{"formula": "amorphous InGaZnO4 (cooled at 3 K/ps)", "case": "O atom (bonded to 1 In, 2 Ga and 1 Zn; 2.84 Å from the defect) at an O vacancy holding one H (charge -1; as H on metal; the missing O was bonded to 2 In, 1 Ga and 1 Zn; nearest metals Zn at 1.7 Å, Ga at 1.7 Å, In at 2.0 Å, In at 2.3 Å and Zn at 3.2 Å)", "xc": "HSE06 on r2SCAN geometries", "remark": "such values missed their lab check; a learned potential made the glass; it may ionize in a larger cell; metals trap two of the electrons, and in HSE06 such forms are almost never as stable as charge +1; the sign means little, as η is near 1", "C_Q (e²qQ/h) of ¹⁷O [MHz]": 2.11}